{"compound": "zinc blende BP", "space_group": "F4̄3m", "system": "As dopant on a P site (As_P), N_defect = 1E+20 cm-3, zero defect charge", "method": "r²SCAN + T-matrix and Boltzmann transport", "remark": "this method missed its lab check", "thermal conductivity (lattice part, 200 K) [W/m-K]": 332, "thermal conductivity (lattice part, 400 K) [W/m-K]": 152, "thermal conductivity (lattice part, 600 K) [W/m-K]": 106}
{"compound": "diamond-cubic Ge", "space_group": "Fd3̄m", "system": "substitutional P dopant (P_Ge), 1×10²⁰ cm⁻³ of defects in the +1 charge state, neglecting phonon-carrier scattering", "method": "PBEsol (partly with r²SCAN force constants) + T-matrix and Boltzmann transport", "remark": "the same calculation in r2SCAN missed its lab check on dopants that give free carriers; the host's gap nearly or wholly closes in this functional", "thermal conductivity (lattice part, 200 K) [W/m-K]": 68.2, "thermal conductivity (lattice part, 400 K) [W/m-K]": 32.9, "thermal conductivity (lattice part, 600 K) [W/m-K]": 21.0}
{"compound": "4H-SiC", "system": "Nb dopant on a C site (Nb_C), 4H, C(k) site, q = +1, off-center Nb, no phonon-carrier scattering, n_def = 1×10²⁰ cm⁻³, orientational average", "method": "HSE06 (partly with r²SCAN force constants) + T-matrix and Boltzmann transport", "remark": "the same calculation in r2SCAN missed its lab check on dopants that give free carriers; the defect's scattering is probably a little low; from a small supercell, whose images affect the defect strongly", "thermal conductivity (lattice part, 200 K) [W/m-K]": 225, "thermal conductivity (lattice part, 400 K) [W/m-K]": 106, "thermal conductivity (lattice part, 600 K) [W/m-K]": 75.2}
{"compound": "zinc blende InP", "system": "Bi dopant on a P site (Bi_P), N_defect = 1E+20 cm-3, zero defect charge", "method": "r²SCAN + T-matrix and Boltzmann transport", "remark": "this method missed its lab check", "thermal conductivity (lattice part, 200 K) [W/m-K]": 29.6, "thermal conductivity (lattice part, 400 K) [W/m-K]": 17.4, "thermal conductivity (lattice part, 600 K) [W/m-K]": 12.2}
{"compound": "alpha-Al₂O₃", "system": "Cl dopant on an O site (Cl_O), q = +1, defect density 1×10²⁰ cm⁻³, without phonon-carrier scattering, orientational average", "method": "PBEsol (partly with r²SCAN force constants) + T-matrix and Boltzmann transport", "remark": "the same calculation in r2SCAN missed its lab check on dopants that give free carriers; the defect's scattering is probably a little low", "thermal conductivity (lattice part, 200 K) [W/m-K]": 55.3, "thermal conductivity (lattice part, 400 K) [W/m-K]": 22.5, "thermal conductivity (lattice part, 600 K) [W/m-K]": 14.8}
{"compound": "zinc blende GaP", "space_group": "F4̄3m", "system": "Ti dopant on a Ga site (Ti_Ga), 1×10²⁰ cm⁻³ of defects in the +1 charge state, neglecting phonon-carrier scattering", "method": "HSE06 (partly with r²SCAN force constants) + T-matrix and Boltzmann transport", "remark": "the same calculation in r2SCAN missed its lab check on dopants that give free carriers; the defect's scattering is probably a little low; from a small supercell, whose images affect the defect strongly", "thermal conductivity (lattice part, 200 K) [W/m-K]": 73.4, "thermal conductivity (lattice part, 400 K) [W/m-K]": 41.4, "thermal conductivity (lattice part, 600 K) [W/m-K]": 29.5}
{"compound": "rutile SnO₂", "system": "orientationally averaged", "method": "r²SCAN + Boltzmann transport (3- and 4-phonon and isotope scattering)", "remark": "not checked against measurements", "thermal conductivity (lattice part, 200 K) [W/m-K]": 80.3, "thermal conductivity (lattice part, 300 K) [W/m-K]": 47.1, "thermal conductivity (lattice part, 400 K) [W/m-K]": 33.1, "thermal conductivity (lattice part, 600 K) [W/m-K]": 20.7, "observed": "thermal conductivity 30.4 W/(m K) (328 K)"}
{"compound": "wurtzite BeO", "system": "Be vacancy, q = -2, defect density 1×10²⁰ cm⁻³, without phonon-carrier scattering, orientational average", "method": "r²SCAN + T-matrix and Boltzmann transport", "remark": "this method missed its lab check on dopants that give free carriers; the defect's scattering is probably a little low; a lower structure may have been missed; this charge state may not be the stable one", "thermal conductivity (lattice part, 200 K) [W/m-K]": 278, "thermal conductivity (lattice part, 400 K) [W/m-K]": 138, "thermal conductivity (lattice part, 600 K) [W/m-K]": 96.0}
{"compound": "monoclinic HfO₂", "system": "Zr dopant on a Hf site (Zr_Hf), neutral defects, 1 × 10²⁰ cm⁻³, directionally averaged", "method": "PBEsol (partly with r²SCAN force constants) + T-matrix and Boltzmann transport", "remark": "the same calculation in r2SCAN missed its lab check; the host's anharmonic force constants fit less well than usual", "thermal conductivity (lattice part, 200 K) [W/m-K]": 20.7, "thermal conductivity (lattice part, 400 K) [W/m-K]": 9.29, "thermal conductivity (lattice part, 600 K) [W/m-K]": 6.21}
{"compound": "Ga1 In1 O4 Zn1", "space_group": "R3m", "system": "Ca dopant on an In site (Ca_In), ordered host, defect charge -1, defect density 1E20/cm³, carrier scattering of phonons omitted, direction-averaged", "method": "HSE06 (partly with r²SCAN force constants) + T-matrix and Boltzmann transport", "remark": "the same calculation in r2SCAN missed its lab check on dopants that give free carriers; the defect's scattering is probably a little low; the real, disordered material conducts heat much less well", "thermal conductivity (lattice part, 200 K) [W/m-K]": 39.8, "thermal conductivity (lattice part, 400 K) [W/m-K]": 16.8, "thermal conductivity (lattice part, 600 K) [W/m-K]": 10.7}
{"compound": "zinc-blende AlP", "space_group": "F-43m", "system": "Co on Al's site, charge -1, 3 unpaired electrons, no free-carrier scattering, 1e20 defects/cm³", "method": "PBEsol (partly with r²SCAN force constants) + T-matrix and Boltzmann transport", "remark": "the same calculation in r2SCAN missed its lab check on dopants that give free carriers; the defect's scattering is probably a little low; leaves out scattering by the defect's spin or reorientation", "thermal conductivity (lattice part, 200 K) [W/m-K]": 91.0, "thermal conductivity (lattice part, 400 K) [W/m-K]": 44.2, "thermal conductivity (lattice part, 600 K) [W/m-K]": 29.0}
{"compound": "beta-Si₃N₄", "system": "Fe dopant on a Si site (Fe_Si), defect conc. 1E20/cm3, q = -1, 5 unpaired e⁻, directional avg., excl. free-carrier scattering", "method": "r²SCAN + T-matrix and Boltzmann transport", "remark": "this method missed its lab check on dopants that give free carriers; the defect's scattering is probably a little low; leaves out scattering by the defect's spin or reorientation; this method makes the pure crystal's conductivity far too high", "thermal conductivity (lattice part, 200 K) [W/m-K]": 140, "thermal conductivity (lattice part, 400 K) [W/m-K]": 73.4, "thermal conductivity (lattice part, 600 K) [W/m-K]": 51.8}
{"compound": "diamond (C)", "system": "Cu interstitial (Cuᵢ), 1×10²⁰ cm⁻³ of defects in the +1 charge state, neglecting phonon-carrier scattering", "method": "PBEsol (partly with r²SCAN force constants) + T-matrix and Boltzmann transport", "remark": "the same calculation in r2SCAN missed its lab check on dopants that give free carriers; may not be converged in the phonon mesh; from a small supercell, whose images affect the defect strongly; rough, as a distortion around the defect is nearly unstable", "thermal conductivity (lattice part, 200 K) [W/m-K]": 268, "thermal conductivity (lattice part, 400 K) [W/m-K]": 300, "thermal conductivity (lattice part, 600 K) [W/m-K]": 297}
{"compound": "baddeleyite (ZrO₂)", "system": "B dopant on a Zr site (B_Zr), 1E20 defects/cm3 of charge -1, B shifted off its lattice site (interstitial-like, adjacent vacancy), no phonon scattering by carriers, direction-averaged", "method": "r²SCAN + T-matrix and Boltzmann transport", "remark": "this method missed its lab check on dopants that give free carriers; the defect's scattering is probably a little low; the host's anharmonic force constants fit less well than usual", "thermal conductivity (lattice part, 200 K) [W/m-K]": 11.6, "thermal conductivity (lattice part, 400 K) [W/m-K]": 6.66, "thermal conductivity (lattice part, 600 K) [W/m-K]": 4.88}
{"compound": "wurtzite InN", "system": "H dopant on a N site (H_N), q = +2, defect density 1×10²⁰ cm⁻³, without phonon-carrier scattering, orientational average", "method": "r²SCAN + T-matrix and Boltzmann transport", "remark": "this method missed its lab check on dopants that give free carriers; the defect's scattering is probably a little low; rough, as an atom is too loosely held to be harmonic", "thermal conductivity (lattice part, 200 K) [W/m-K]": 51.7, "thermal conductivity (lattice part, 400 K) [W/m-K]": 31.9, "thermal conductivity (lattice part, 600 K) [W/m-K]": 23.6}
{"compound": "wurtzite ZnO", "space_group": "P63mc", "system": "Hf on Zn's site, charge +2, no free-carrier scattering, 1e20 defects/cm³, averaged over directions", "method": "PBEsol (partly with r²SCAN force constants) + T-matrix and Boltzmann transport", "remark": "the same calculation in r2SCAN missed its lab check on dopants that give free carriers; the defect's scattering is probably a little low; the change in the bonds probably reaches beyond the atoms calculated", "thermal conductivity (lattice part, 200 K) [W/m-K]": 33.8, "thermal conductivity (lattice part, 400 K) [W/m-K]": 19.4, "thermal conductivity (lattice part, 600 K) [W/m-K]": 13.3}
{"compound": "wurtzite GaN", "system": "Ni dopant on a Ga site (Ni_Ga), 1×10^20 uncharged defects per cm³, each with 3 unpaired electrons, mean over directions", "method": "r²SCAN + T-matrix and Boltzmann transport", "remark": "this method missed its lab check; leaves out scattering by the defect's spin or reorientation", "thermal conductivity (lattice part, 200 K) [W/m-K]": 356, "thermal conductivity (lattice part, 400 K) [W/m-K]": 158, "thermal conductivity (lattice part, 600 K) [W/m-K]": 101}
{"compound": "w-AlN", "system": "H dopant on a N site (H_N), q = +2, defect density 1×10²⁰ cm⁻³, without phonon-carrier scattering, orientational average", "method": "PBEsol (partly with r²SCAN force constants) + T-matrix and Boltzmann transport", "remark": "the same calculation in r2SCAN missed its lab check on dopants that give free carriers; the defect's scattering is probably a little low", "thermal conductivity (lattice part, 200 K) [W/m-K]": 225, "thermal conductivity (lattice part, 400 K) [W/m-K]": 113, "thermal conductivity (lattice part, 600 K) [W/m-K]": 79.1}
{"compound": "α-Ga₂O₃", "space_group": "R3̄c", "system": "Li interstitial (Liᵢ), q = +1, defect density 1×10²⁰ cm⁻³, without phonon-carrier scattering, orientational average", "method": "r²SCAN + T-matrix and Boltzmann transport", "remark": "this method missed its lab check on dopants that give free carriers; the defect's scattering is probably a little low", "thermal conductivity (lattice part, 200 K) [W/m-K]": 25.4, "thermal conductivity (lattice part, 400 K) [W/m-K]": 11.2, "thermal conductivity (lattice part, 600 K) [W/m-K]": 7.33}
{"compound": "zinc blende GaAs", "system": "Fe dopant on a Ga site (Fe_Ga), neutral defect with 5 unpaired electrons, concentration 1 × 10²⁰ cm⁻³", "method": "PBEsol (partly with r²SCAN force constants) + T-matrix and Boltzmann transport", "remark": "the same calculation in r2SCAN missed its lab check; leaves out scattering by the defect's spin or reorientation; the change in the bonds probably reaches beyond the atoms calculated", "thermal conductivity (lattice part, 200 K) [W/m-K]": 43.5, "thermal conductivity (lattice part, 400 K) [W/m-K]": 21.8, "thermal conductivity (lattice part, 600 K) [W/m-K]": 14.2}
{"compound": "zinc-blende GeSi", "space_group": "F-43m", "system": "Ca on Si's site, ordered model, charge -2, Ca relaxed off the site, no free-carrier scattering, 1e20 defects/cm³", "method": "HSE06 (partly with r²SCAN force constants) + T-matrix and Boltzmann transport", "remark": "the same calculation in r2SCAN missed its lab check on dopants that give free carriers; from a small supercell, whose images affect the defect strongly; the real, disordered material conducts heat much less well", "thermal conductivity (lattice part, 200 K) [W/m-K]": 47.4, "thermal conductivity (lattice part, 400 K) [W/m-K]": 28.6, "thermal conductivity (lattice part, 600 K) [W/m-K]": 22.2}
{"compound": "ZB InAs", "system": "Ta dopant on an In site (Ta_In), 1×10²⁰ cm⁻³ of defects in the +2 charge state, neglecting phonon-carrier scattering", "method": "HSE06 (partly with r²SCAN force constants) + T-matrix and Boltzmann transport", "remark": "the same calculation in r2SCAN missed its lab check on dopants that give free carriers; the defect's scattering is probably a little low; the change in the bonds probably reaches beyond the atoms calculated; from a small supercell, whose images affect the defect strongly", "thermal conductivity (lattice part, 200 K) [W/m-K]": 19.1, "thermal conductivity (lattice part, 400 K) [W/m-K]": 11.2, "thermal conductivity (lattice part, 600 K) [W/m-K]": 7.88}
{"compound": "rock salt MgO", "system": "O vacancy, 1×10²⁰ cm⁻³ of defects in the +2 charge state, neglecting phonon-carrier scattering", "method": "PBEsol (partly with r²SCAN force constants) + T-matrix and Boltzmann transport", "remark": "the same calculation in r2SCAN missed its lab check on dopants that give free carriers; the defect's scattering is probably a little low; a lower structure may have been missed; this charge state may not be the stable one", "thermal conductivity (lattice part, 200 K) [W/m-K]": 62.0, "thermal conductivity (lattice part, 400 K) [W/m-K]": 32.0, "thermal conductivity (lattice part, 600 K) [W/m-K]": 21.2}
{"compound": "cubic BN", "system": "W dopant on a B site (W_B), charge state +1, 2 unpaired electrons, free-carrier scattering neglected, defect concentration 1 × 10²⁰ cm⁻³", "method": "PBEsol (partly with r²SCAN force constants) + T-matrix and Boltzmann transport", "remark": "the same calculation in r2SCAN missed its lab check on dopants that give free carriers; the defect's scattering is probably a little low; leaves out scattering by the defect's spin or reorientation; from a small supercell, whose images affect the defect strongly", "thermal conductivity (lattice part, 200 K) [W/m-K]": 300, "thermal conductivity (lattice part, 400 K) [W/m-K]": 281, "thermal conductivity (lattice part, 600 K) [W/m-K]": 248}